Calculated properties

We ran DD-RSH-CAM on GaAl3In3P2As5 (Cm) and found that its calculated energy gap is 1.75 eV.
We ran DFT (PBEsol) on a Sb_Te center in GaHg2AgTe4 (I-42m) (1 in every 16 substituted) and found that its calculated ε(lowest unoccupied) − ε(highest occupied) is 0.000 eV.
We ran DFT (r2SCAN) on a Co_Ni center in Ni2LaMgSi2 (C2/m) (1 in every 8 substituted) and found that its average DOS within approximately ±0.4 eV of the Fermi level is 0.577 states/eV per atom.
When a Ge_Bi center in BiTlLiCs (R3m) (1 in every 8 substituted) is calculated with DFT (r2SCAN), the energy of substitution is 1.35 eV.
We ran DFT (PBEsol) on O substituting for N (site 5 of 5) in Ga7AlN5P3 (P3m1) (1 in 15) and found that its average DOS within approximately ±0.4 eV of the Fermi level is 0.088 states/eV per atom.
When HgRhIr2La2 (C2/m) is calculated with hybrid DFT (HSE06), the ΔEf is -0.60 eV per atom.
We ran HISS on the (010) surface of gallium tantalate (GaTaO4) (Pbcn) (17.4 Å thick film) and found that its calculated minimum direct energy gap is 5.551 eV.
When a 2D sheet of Ta2PtS4Se2 (C2/m) (2 ML) is calculated with rVV10, the average DOS within approximately ±0.2 eV of the Fermi level is 0.173 states/eV per atom.
When As substituting for Al in V3Al (Pm-3n) (1 in 8) is calculated with DFT (PBEsol), the energy of substitution is -1.52 eV.
We ran HISS on the (11-20) surface of RuNi3Cu2 (P3m1) (7.6 Å film) and found that its net spin moment is 0.72 Bohr magnetons per atom.
We ran DFT (r2SCAN) on a V_Nb (q = 0) center in Co8Nb2TaTi (P-4m2) (relative to the pure elements, supercell of 24 atoms) (remark: doubtful) and found that its energy of formation is 2.24 eV.
When an As_S center (site 2 of 3) in Sn3Ba2S8 (C2/m) (1 in every 16 substituted) is calculated with PBEsol+D3 (remark: doubtful: it includes the strain energy of another functional's geometry), the energy of substitution is 2.09 eV.
When a neutral Pd vacancy (8-fold site) in LaPd2Al4Si (P4/nmm) (32-atom cell, from the pure elements) is calculated with DFT (r2SCAN), the energy of formation is 3.26 eV.
When In2AgSc3 (P-3m1) is calculated with DFT (r2SCAN), the ΔEf is -0.47 eV per atom.
When ordered Mg0.125Zn0.875S0.5Se0.5 (P3m1) is calculated with hybrid DFT (HSE06), the ΔEf is -0.99 eV per atom.
We ran rVV10 on Co2RhIrZr4 (Amm2) (remark: doubtful: it includes the strain energy of another functional's geometry) and found that its ΔEf is -0.57 eV per atom.